Computed values

| Formula | Symmetry | Case | Theory | Remark | Result |
|---|---|---|---|---|---|
| orthorhombic Ti₃Ta₆Mo₂W | Immm | - | PET-OMAD-S (machine-learned potential) | - | bulk modulus 166 GPa |
| tetragonal Au₃Cu | I4/mmm | (100) biaxial strain, ε = +2.4% | vdW-DF3-opt2 | - | density of states within about 0.2 eV of the Fermi level 0.271 states/eV per atom; mean Fermi velocity 11.38 10⁵ m/s; energy relative to the unstrained cell 0.955 meV/atom; mean in-plane stress, positive in tension 0.490 GPa |
| orthorhombic BaVN₃ | Cmcm | - | r2SCAN+SOC | - | calculated band gap 0.00 eV |
| hexagonal Ti₂ZnN | P6₃/mmc | - | WC | doubtful: it includes the strain energy of another functional's geometry | energy of formation -1.24 eV per atom |
| Na3HF2 | Immm | -1.6% uniaxial strain along [001] | SevenNet-0 (machine-learned potential) | - | volume 13.1 Å³ per atom |
| TaSi2 | Cmcm | - | MS0 | - | density of states within about 0.2 eV of the Fermi level 0.382 states/eV per atom |
| tetragonal Ta₅W | P4/mmm | - | r2SCAN | - | lowest optical phonon at the zone centre (negative if imaginary) 53.03 cm⁻¹ |
| MoGeSi | I4mm | - | TPSS | - | energy of formation -0.38 eV per atom |
| tetragonal Ta₃C₂ | P4/mbm | - | r2SCAN | - | density of states within about 0.4 eV of the Fermi level 0.391 states/eV per atom; highest zone-centre vibration of the computed cell 562.0 cm⁻¹ |
| cubic ScRhCd₄ | F4̄3m | - | r2SCAN | - | energy of formation -0.12 eV per atom |
| rhombohedral TiVC | R3̄m | - | PBEsol | - | resistivity times mean free path, ρλ (along c) 27.22 10⁻¹⁶ Ω m² |
| CoMnB | Fmmm | - | PBEsol | - | net moment 0.69 μB per atom |
| orthorhombic LaAg₃Al₂ | Cmmm | - | HSE06 | - | energy of formation -0.37 eV per atom |
| orthorhombic Ta₃Co₂Rh₃ | Cmmm | - | HSE06 | - | density of states within about 0.4 eV of the Fermi level 0.452 states/eV per atom; highest zone-centre vibration of the computed cell 238.3 cm⁻¹; energy of mixing from Ta3Rh5 and Ta3Co5 in the Cmmm structure 48.74 meV/atom |
| rhombohedral InAl₃PSb₃ | R3m | - | HSE06 | - | volume 28.2 Å³ per atom |
| Ba4Au2AsP | P2/m | - | PBEsol | without LO-TO splitting | top optical phonon 190 cm⁻¹ |
| orthorhombic Pb₂Sb₂O₄BrCl | Amm2 | +1.6% strain along the [001] axis, no transverse cell relaxation | sX-LDA | - | calculated smallest direct gap 2.580 eV |
| tetragonal LaNi₂As₂ | I4/mmm | (001) biaxial strain, ε = +0.75% | r2SCAN | - | strain normal to the (001) plane -1.630 % |
| Sr2NiAl2Ga | P-6m2 | - | PBEsol | - | volume 24.3 Å³ per atom |
| Ta3NbCo2 | Fmm2 | - | r2SCAN | - | density 13.61 g/cm³; mean distance to the nearest neighbour 2.561 Å; lattice constant a 4.975 Å; lattice constant b 8.651 Å; lattice constant c 8.543 Å; mean distance from the Nb site to its 15 nearest neighbours 2.973 Å |
| tetragonal Au₃AgCu₂ | P4/mmm | - | MACE-MPA-0 (machine-learned potential) | - | energy of formation -0.05 eV per atom |
| tetragonal K₂CdSiO₄ | I4̄ | - | r2SCAN | - | energy of formation -2.21 eV per atom |
| cubic Ta₃Te | Pm3̄n | - | HSEsol+SOC | - | calculated band gap 0.00 eV |
| tetragonal Ti₄HfC₄ | I4/m | - | HSE06 | without LO-TO splitting | top optical phonon 670 cm⁻¹ |